Computed values

| Compound | Symmetry | Case | Theory | Result |
|---|---|---|---|---|
| HfZrPtSe6 | P3m1 | -1% biaxial strain in the (0001) plane | optPBE-vdW | strain energy per atom 2.240 meV per atom; average in-plane normal stress (+ tensile, − compressive) -1.402 GPa |
| ordered Ba0.25Sr0.75NiSi | I4mm, No. 107 | ε_biax = +1.5% in the (100) plane | PET-OMAD-S (machine-learned potential) | strain energy per atom 11.68 meV per atom; average in-plane normal stress (+ tensile, − compressive) 0.349 GPa |
| CuAlSTe | Cc, No. 9 | ε_biax = +3% in the (001) plane | r2SCAN | strain energy per atom 9.519 meV per atom; average in-plane normal stress (+ tensile, − compressive) 2.188 GPa |
| hexagonal-diamond germanium | - | (11-20) plane strained biaxially by +2.4%, remaining dimensions unchanged | optB88-vdW | strain energy per atom 11.64 meV per atom; average in-plane normal stress (+ tensile, − compressive) 3.065 GPa |
| K2Na2TiTe4 | C222, No. 21 | ε_biax = -1% in the (100) plane | MACE-MPA-0+D3(BJ) (machine-learned potential) | strain energy per atom 0.595 meV per atom; average in-plane normal stress (+ tensile, − compressive) -0.266 GPa |
| Cs4Cu3Ag | Pmm2, No. 25 | (001) plane strained biaxially by +2%, remaining dimensions unchanged | PBEsol | strain energy per atom 2.831 meV per atom; average in-plane normal stress (+ tensile, − compressive) 0.593 GPa |
| zinc gallium oxide spinel | - | -1.5% axial strain in the [111] direction | PET-OMat-S (machine-learned potential) | strain energy per atom 1.959 meV per atom; tension-positive uniaxial stress -3.866 GPa |
| LaAuO2 | R-3m | +1.5% biaxial strain in the (0001) plane | LDA | strain energy per atom 3.867 meV per atom; average in-plane normal stress (+ tensile, − compressive) 2.405 GPa |
| Mg3ZnO4 | P3m1 | +0.75% biaxial strain in the (0001) plane | LDA | strain energy per atom 0.950 meV per atom; average in-plane normal stress (+ tensile, − compressive) 1.723 GPa |
| TlInSeCl6 | I-4, No. 82 | -2.4% axial strain in the [001] direction | LDA | strain energy per atom 1.045 meV per atom; tension-positive uniaxial stress -0.559 GPa |
| ordered Sc0.25In0.25Al0.5N | R3m, No. 160 | (0001) plane strained biaxially by +1.5%, remaining dimensions unchanged | r2SCAN | strain energy per atom 7.818 meV per atom; average in-plane normal stress (+ tensile, − compressive) 8.327 GPa |
| ordered Sn0.5Si0.5O2 | Cmmm, No. 65 | ε_biax = +2% in the (010) plane | WC | strain energy per atom 16.82 meV per atom; average in-plane normal stress (+ tensile, − compressive) 12.63 GPa |
| Ba3Lu4O9 | R3, No. 146 | +2.25% shear, axes [1-100] and [0001] | CHGNet 0.3.0+D3(BJ) (machine-learned potential) | strain energy per atom 0.973 meV per atom; shear stress 0.859 GPa |
| MgLa2 | Cmcm, No. 63 | ε_biax = +0.5% in the (001) plane | SevenNet-l3i5 (machine-learned potential) | strain energy per atom 0.264 meV per atom; average in-plane normal stress (+ tensile, − compressive) 0.255 GPa |
| beta-mercury(II) sulfide | F-43m, No. 216 | ε_biax = +3% in the (001) plane | LDA+SOC | strain energy per atom 5.789 meV per atom; average in-plane normal stress (+ tensile, − compressive) 1.287 GPa |
| Si6GeCSn4 | C2, No. 5 | ε_biax = +1.2% in the (001) plane | PET-MAD-S 1.6 (machine-learned potential) | strain energy per atom 2.392 meV per atom; average in-plane normal stress (+ tensile, − compressive) 1.384 GPa |